{"formula": "wurtzite GaN", "case": "interstitial beryllium atom neighboring manganese incorporated on the gallium sublattice, charge +1, spin 5/2, about Cs symmetry, nucleus: Mn with 4 N at 1.97 to 2.18 Å and 1 Be at 2.28 Å, part of the defect and with the most spin", "xc": "PBEsol on HSE06 geometries", "remark": "not checked against measurements; the sign means little, as η is near 1", "⁵⁵Mn quadrupole coupling constant CQ [MHz]": -67.1}